Computed values

In the lab, LaAs (Fm-3m) shows a formation enthalpy of -73 kcal/mol (NaCl structure).
Q: What does PBE+D3 give for B1 LaAs?
A: The enthalpy of formation is -1.59 eV per atom.